Computed values

| crystal | space group | system | theory | remark | result |
|---|---|---|---|---|---|
| amorphous In-Ga-Zn-O (In:Ga:Zn = 3:1:2) | - | O atom (of a hydroxyl; neighbours In at 2.17 Å (which has 6 O), In at 2.19 Å (5 O); H at 0.981 Å; 0.98 Å from the defect) at interstitial H (charge -1; as a hydroxyl; nearest metals In at 2.6 Å, In at 2.7 Å, In at 3.0 Å, In at 3.0 Å and In at 3.1 Å) | HSE06 on r2SCAN geometries | such values missed their lab check; a learned potential made the glass; the structure isn't a minimum in HSE06; it may ionize in a larger cell; metals trap two of the electrons, and in HSE06 such forms are almost never as stable as charge +1; includes a lasting rearrangement of the glass | C_Q(¹⁷O) -5.68 MHz; electric-field-gradient (EFG) asymmetry η 0.60 |
| interstitial hydrogen in low-density amorphous InGaZnO4 (5.53 g/cm³) | - | charge state +1, H forms a hydroxyl on an O with two Zn neighbours (1.87, 1.93 Å), nearest other O 1.64 Å from H | DFT-r2SCAN | a learned potential made the glass; this method's wavenumbers just missed their lab check | calculated harmonic O-H stretch frequency 3200 cm^-1; O-H bond length 0.989 Å; net atomic charge of H from Bader analysis 0.63 e |
| Sr-doped anatase TiO2 with 1 Sr substituting for Ti and 1 oxygen vacancy per 16 formula units | - | configuration: lowest-energy found, stress: none, space group: Pm | r2SCAN+rVV10 | not checked against measurements | ECN of Sr 5.8; maximum Sr displacement from the ideal position 0.05 Å; maximum O displacement from the ideal position 0.78 Å |
| iridium | Fm-3m | (111)[11-2] shear superimposed on a constant hydrostatic tensile stress of 2 GPa, other stress components relaxed, stress and strain relative to the hydrostatic state | DFT-r2SCAN | - | enthalpy change on shearing to 1.4% strain at constant pressure 1.8 meV per atom; enthalpy change on shearing to 3.5% strain at constant pressure 11.2 meV per atom; enthalpy change on shearing to 7% strain at constant pressure 43.2 meV per atom; enthalpy change on shearing to 10.5% strain at constant pressure 91.8 meV per atom |